First-principles data

WC run on antifluorite K₂Te, +2% uniaxial strain along [001], other dimensions held finished: electron band mass = 0.29 m_0